DFT results

formula; symmetry; case; method; remark; result
Zn-Hf co-doped wurtzite AlN with 16.7% Zn and 16.7% Hf on the cation sites; -; (0001) film, +3% biaxial strain, one Al32Zn8Hf8N48 SQS; LDA; the same calculation in r2SCAN+rVV10 missed its lab check; electromechanical coupling kt² 29.4 %
a-Al2O3 with a surface OH coverage of 7.2 per nm²; -; "reaction C4H12NSi* + H2O → C4H13NOSi + H* at a full inhibitor layer of bis(dimethylamino)dimethylsilane (bound by SiMe2(NMe2)2 + H* → SiC4H12N* + C2H7N; 1.8 per nm²), slab cell with a surface area of 1.11 nm²"; ωB97M-V//r2SCAN+rVV10; "r2SCAN+rVV10 missed its lab check on layers' densities and losses; one patch of a glass that a learned potential made; the slab has a lower form"; "reaction energy (from the separated reactants to the adsorbed products) 0.39 eV; reaction energy (from the separated reactants to the separated products) 1.24 eV; reaction energy (from the separated reactants to the separated products, with the surface annealed) 1.06 eV; desorption energy of the gaseous product 0.85 eV"
glassy AlOF; -; reaction Al(hfac)3* → Al vacancy + Al(hfac)3(g) at a top Al atom (originally bonded to 4 F and 2 O), on a reconstructed surface, cell area 1.39 nm²; r2SCAN+rVV10; "not checked against measurements; a state may be metastable; crowded by its periodic images; one site of one small amorphous model"; desorption energy of the etch product 2.70 eV
Ta2O5 glass; -; reaction Ta-O + NH3 → Ta-NH2 + H-O of one molecule with one Ta-O bond, single reaction site picked for a low TS: breaking bond 2.04 Å, first shell of attacked Ta 6 O, first shell of leaving O 2 Ta, angle at leaving atom 110°; transition-state theory on r2SCAN+rVV10; "not checked against measurements; a learned potential made the glass; other bonds change too; the search is unsure in glasses with a metal; the attacked bond doesn't fully break; no tunnelling or back reaction"; "log10 of the rate per bond in s⁻¹ (in equilibrium with the gas at 1 bar, 400 °C) 3.3; log10 of the rate per bond in s⁻¹ (in equilibrium with the gas at 1 bar, 900 °C) 4.2"
AlMe2Cl adsorbed on α-cristobalite SiO2(101) with 2.4 OSiMe3 and 2.4 OH per nm²; -; associative (non-dissociative) adsorption at 0.61 nm⁻²; r2SCAN+rVV10; "distant slab atoms move, so it may depend on the cell's size; one of several forms of this termination"; "deformation energy of the surface 0.44 eV; deformation energy of the adsorbate 0.31 eV; interaction energy of the deformed adsorbate and surface -1.97 eV; nonlocal dispersion term of the adsorption energy -0.53 eV"
gas-phase dissociation Pt(PMe3) → Pt + PMe3; -; -; B2GP-PLYP-D3(BJ)//ωB97X-D3(BJ); "not checked against measurements; includes a large, rough spin-orbit shift; a ground state's spin is unsure"; bond dissociation energy at 0 K 3.49 eV
CoAl; Pm-3m; freestanding 0.42 nm thick membrane with (100) surface orientation, made, 3 atomic layers, symmetric Al termination; r2SCAN on rescaled PBEsol geometries; this method missed its lab check on elements' work functions; work function 3.69 eV
amorphous InGaZnO4 with a low mass density of 5.24 g cm⁻³; -; "O atom (bonded to 2 In and 1 Ga; 2.93 Å from the defect) at interstitial H (charge -1; as H on metal; nearest metals Zn at 1.7 Å, Zn at 1.8 Å, Zn at 3.5 Å, Ga at 3.6 Å and In at 3.7 Å)"; r2SCAN; "not checked against measurements; a learned potential made the glass; usually not the lowest form at this charge; includes a lasting rearrangement of the glass; without the cell's charged background, about 0.2 eV higher per unit of positive charge; with the core hole its sign may differ"; "initial-state O 1s binding-energy shift (relative to its element's mean in the defect-free film) -0.03 eV; initial-state O 1s binding-energy shift (relative to the same atom without the defect) -0.21 eV"
gas-phase dissociative electron attachment e⁻ + AlHPh → AlH + Ph⁻; -; -; ωB97M-V//ωB97X-D3(BJ); not checked against measurements; thermochemical threshold energy at 0 K 1.15 eV
zinc-blende AlAs; F-43m; interstitial H, charge -1, C2v symmetry; PBEsol at r2SCAN's lattice; the cell may be too small; mean distance from H to 2 Al neighbours (for the defect's H, 64-site cell, one k-point) 1.898 Å
near-interface dangling-bond defect on a Si atom bonded to three O atoms, in SiO2 on the polar (0001)/(000-1) surfaces of 4H-SiC; -; 4.6 Å into the amorphous SiO2 from interface 1, the Si face, (0001), of 4H-SiC against SiO2, total charge 0, reaction: Si-H + HF → Si-F + H2; r2SCAN; "one path at one site in one model; only H's modes are counted; not checked against measurements"; "zero-point correction to the forward barrier (with hydrogen) -0.131 eV; zero-point correction to the forward barrier (with deuterium) -0.092 eV; zero-point correction to the reverse barrier (with hydrogen) 0.062 eV; zero-point correction to the reverse barrier (with deuterium) 0.044 eV; zero-point correction to the reaction energy (with hydrogen) -0.192 eV; zero-point correction to the reaction energy (with deuterium) -0.136 eV"
fcc Pt; -; substitutional Re dopant (Re_{Pt}); RPBE; the same calculation in PBEsol missed its lab check; isotropic principal value of the elastic dipole (positive if it expands the crystal) -2.0 eV
K + V system (two neutral atoms in free space); -; lowest unrestricted SCF solution located; scalar-relativistic r2SCAN; -; "net number of unpaired spins (0.5 Å apart) 0.00; net number of unpaired spins (0.6 Å apart) 0.00; net number of unpaired spins (0.7 Å apart) 0.00; net number of unpaired spins (0.8 Å apart) 2; net number of unpaired spins (0.9 Å apart) 2; net number of unpaired spins (1 Å apart) 4"
O⁺ fragment ion production via e⁻ + RuO3 → RuO2 + O⁺ + 2e⁻ in the gas phase; -; -; PBE0-D3(BJ)//ωB97X-D3(BJ); not checked against measurements; thermochemical threshold energy at 0 K 17.99 eV
reaction Co(Me-amd)* + O* → Co(CH3NC(CH3)NCH2)* + OH* on Co(0001); -; Me-amd: N,N'-dimethylacetamidinate; rev-vdW-DF2; this method puts whole depositions too far uphill; reaction energy (each species adsorbed separately) -0.02 eV
Ar + Ga system (two neutral atoms in free space); -; b = 0 trajectory on the lowest electronic state found, as a function of relative translational energy; scalar-relativistic Hartree-Fock; not checked against measurements; "distance of closest approach (at 1000 eV) 0.514 Å; distance of closest approach (at 3000 eV) 0.341 Å"
a-HfO2 with a surface OH coverage of 6.7 per nm²; -; "reaction HfCl4 → HfCl3* + Cl* at a full inhibitor layer of (dimethylamino)trimethylsilane (bound by SiMe3(NMe2) + H* → SiC3H9* + C2H7N; 2.5 per nm²), A = 1.19 nm², P = 10 Pa"; transition-state theory on optB88-vdW//r2SCAN+rVV10; "not checked against measurements; a higher saddle may lie on the way; from a constrained structure, not a true saddle; one patch of a glass that a learned potential made; the product can fall back, so it assumes a further step that takes 1 s; with estimated vibrations"; "log10 of the net rate per site in s⁻¹, ignoring competing reactions (150 °C) -1.1; log10 of the net rate per site in s⁻¹, ignoring competing reactions (250 °C) -3.5; log10 of the net rate per site in s⁻¹, ignoring competing reactions (350 °C) -5.1"
gas-phase dissociative electron attachment e⁻ + TaMeCl4 → TaCl4⁻ + CH3; -; -; B2GP-PLYP-D3(BJ)//ωB97X-D3(BJ); "not checked against measurements; a ground state's spin is unsure"; thermochemical threshold energy at 0 K 0.64 eV
transition state for the gas-phase ligand-exchange reaction PtCl2(CO)2 + Al(CH3)3 → Pt(CH3)Cl(CO)2 + Al(CH3)2Cl; -; singlet-state reaction; ωB97X-D3(BJ); -; "magnitude of the imaginary frequency 153 cm-1; total Hirshfeld charge on the first reactant's atoms 0.23 e"
benzaldehyde adsorbed on bare RuO2(110); -; associative (non-dissociative) adsorption at 0.85 nm⁻²; r2SCAN+rVV10; "the slab's magnetism is unchecked; the slab's magnetism is probably much exaggerated"; "net Bader charge on the adsorbate 0.14 e; work function change on adsorption -1.10 eV; magnitude of the adsorbate's Hirshfeld spin moment 0.01 μB"
gas-phase reaction TiF4 + H2O2 → Ti(OOH)F3 + HF; -; -; r2SCAN-D4//ωB97X-D3(BJ); "the same calculation in ωB97M-V missed its lab check on activation energies; the saddle lies below the separated products"; activation enthalpy at 298 K (from separated reactants, singlet path) 5.0 kJ/mol
reaction of HF with Si(OH)3–N(CH3)2 (model compound for SiCN) that cleaves the Si–N linkage in aqueous solution; -; associative attack at 1 molar etchant, with 3 more water molecules included explicitly; PBE0-D3(BJ)/SMD//B3LYP-D4; "this method missed its lab check; the change with temperature is unreliable; ωB97M-V's Si-N barriers are far below those from measured etch rates"; log10 of the Eyring rate per bond in s⁻¹ (80 °C, 1 mol/L of etchant) 9.9
NH2NH* on O-precovered Mo(110), 6.2 O nm⁻²; -; lateral cell area: 1.12 nm²; rev-vdW-DF2; this method missed its lab check on clean surfaces; "formation energy (against NH3(g) and H2(g)) -0.49 eV; change in adsorption energy from the clean surface (positive if weaker) -0.11 eV"
ZB AlN containing 16.7% calcium and 16.7% zirconium (cation basis); -; fully relaxed Al32Ca8Zr8N48 supercell, one special quasi-random structure; HSE06 on r2SCAN+rVV10 geometries; not checked against measurements; "highest filled level relative to the wurtzite phase's (aligned at the anions) -0.28 eV; lowest empty level relative to the wurtzite phase's (aligned at the anions) -0.14 eV"
Mo-decorated (10-12)[1-210] symmetric tilt grain boundary in hcp Ru; -; substitutional solute on the Ru site, 5.84 atoms nm⁻²; LAK + Landauer transport; "the same calculation in r2SCAN missed its lab check on pure metals' clean boundaries; may not be converged"; "specific resistance added to the clean boundary's -0.008 fΩ m²; specific resistance 0.542 fΩ m²; mean electron reflection probability 48.6 %; Landauer conductance per area 0.8972 ×10¹⁵ S/m²"
reaction of the OH⁻ ion with SiH(GeH3)F-H (a cluster model of SiGe) in water that breaks the Si-H bond; -; associative attack at 1 molar etchant, with 3 more water molecules included explicitly; LC-ωPBE-D3(BJ)/SMD//B3LYP-D4; "this method missed its lab check; in ωB97M-V/SMD it lies below a neighboring minimum, so is no barrier from that side"; Gibbs energy of the third transition state relative to the separated reactants (H transfer, 25 °C) 14.1 kJ/mol
H interstitial in an amorphous In-Ga mixed oxide (In:Ga = 1:5 by moles of metal); -; independent structural model 3 with 180 atoms; r2SCAN + transition-state theory; "a learned potential made the glass; the activation energy is too high, to judge by measurements"; "activation energy of the defect's diffusivity (charge +1, 100 to 400 °C) 1.56 eV; log10 of the diffusivity's Arrhenius prefactor in cm²/s (charge +1, 100 to 400 °C) -0.6"
Ca2N; R-3m; after r2SCAN structural relaxation; LAK + Boltzmann transport with a constant mean free path; "not checked against measurements; without dispersion, so weakly bound layers or chains may lie too far apart"; "transverse orbital magnetoresistance Δρ/ρ (averaged over three axes, with field times mean free path at 100 T nm) 0.16 %; transverse orbital magnetoresistance Δρ/ρ (averaged over three axes, with field times mean free path at 1000 T nm) 13 %; longitudinal orbital magnetoresistance Δρ/ρ (averaged over three axes, with field times mean free path at 100 T nm) 0.089 %; longitudinal orbital magnetoresistance Δρ/ρ (averaged over three axes, with field times mean free path at 1000 T nm) 6.9 %"
H + Cd system (two neutral atoms in free space); -; lowest-energy electronic solution found, vs. two non-interacting atoms; scalar-relativistic PBE0; not checked against measurements; "interaction energy (0.05 Å apart) 9011.4 eV; interaction energy (0.07 Å apart) 5628.5 eV; interaction energy (0.1 Å apart) 3274.2 eV; interaction energy (0.125 Å apart) 2262.1 eV; interaction energy (0.15 Å apart) 1643.7 eV; interaction energy (0.2 Å apart) 971.8 eV"
Co(PF3)2* dissociation to Co(PF3)* + PF3* on CoSi2(111)-Si; -; -; harmonic transition-state theory on optB88-vdW//rev-vdW-DF2; the same calculation in rev-vdW-DF2 missed its lab check on barriers; "log10 of the forward rate constant in s⁻¹ (200 °C) 4.3; log10 of the forward rate constant in s⁻¹ (300 °C) 5.8; log10 of the forward rate constant in s⁻¹ (400 °C) 6.8; log10 of the backward rate constant in s⁻¹ (300 °C, per site at unit coverages) -0.4"
(111)-oriented BaF2 surface; -; reaction Ba* + 2 F* + Al(CH3)3(g) → Ba vacancy + BaF(CH3)(g) + AlF(CH3)2(g) at a top Ba atom (originally bonded to 7 F), A = 1.48 nm² per surface cell; r2SCAN+rVV10; this method missed its lab check on which materials etch; overall reaction energy per atom removed 6.73 eV
Si(111) with an overlayer of SiO2; -; "Si atom (bonded to 4 O at 1.58 to 1.75 Å; 2.3 Å from the defect's centre; 2.5 Å into the amorphous SiO2 from the interface) at interstitial H (charge +1; 1.2 Å into the amorphous SiO2 from the interface) in a stack"; r2SCAN ΔSCF on HSE06 geometries; "atoms' shifts narrowly missed their lab check; one small model of the interface; a lower structure may be missing; the frozen core made Si's shifts 12% too large in test molecules"; core-level Si 2p binding-energy shift (relative to the same atom without the defect) 1.47 eV